First-principles data

According to HSE06, Hg2 Pb5 S6 Se1 (space group Imm2, No. 44) has a ΔEf of -0.3 eV atom⁻¹. According to PBEsol, Ag2GaAlO4 (space group Pnnm) has a lowest optical-branch frequency at the BZ center (negative for an imaginary mode) of 42.66 cm-1. According to r2SCAN-L, Cu1 P2 Si1 (space group P-4m2, No. 115) has a ΔEf of -0.2 eV atom⁻¹. At the PBEsol level, As2 Ba2 Ca2 O1 (space group I4/mmm, No. 139) shows a ΘD (elastic) of 293.2 K. At the PET-MAD-S 1.6 (machine-learned potential) level, P1 Zn2 Zr6 (space group P-62m, No. 189) shows a Voigt–Reuss–Hill shear modulus of 31.22 GPa, an aggregate Young's modulus Y (VRH) of 85.04 GPa, a second-order elastic constant C11 of 140.3 GPa, a second-order elastic constant C12 of 71.42 GPa, a second-order elastic constant C13 of 94.81 GPa and a second-order elastic constant C33 of 119.9 GPa. According to PET-OMAD-S+D3(BJ) (machine-learned potential), Cd1 Mg1 S1 Te1 (space group Pmm2, No. 25) (-0.75% biaxial strain parallel to (100)) has a strain energy per atom of 0.717 meV per atom and an average in-plane stress (σxx + σyy)/2 (tensile > 0) of -0.549 GPa. According to r2SCAN, NiAu2Zn (space group I-4m2) has a product of resistivity and electron mean free path in the ab plane of 14.23 10⁻¹⁶ Ω m² and a ρλ product along [001] of 7.136 10⁻¹⁶ Ω m². According to SevenNet-0 (machine-learned potential), Hf1 Ni1 Rh1 Sn1 (space group F-43m, No. 216) (remark: without LO-TO splitting) has a top zone-centre optical mode of 147 cm-1. According to optPBE-vdW, Ge1 Sc2 (space group P-3m1, No. 164) has a second-order elastic constant C44 of 8.72 GPa. At the r2SCAN level, 15R-silicon carbide (pressure: 5 GPa) shows a theoretical electronic band gap of 2.3 eV. As measured, SiC (15R, R3m) at ambient pressure has a band gap of 3.0 eV (indirect). According to HSE06, Ga2S3 (space group R-3c) has a theoretical electronic band gap of 1.6 eV. Experiment gives Ga2S3 (α) a band gap of 3.42 eV (77 K, transmission and reflectivity). According to HSE06+D3(BJ), ZrPtS3Te (space group P3m1) has a theoretical smallest valence-to-conduction band gap at the same k-point of 0.871 eV.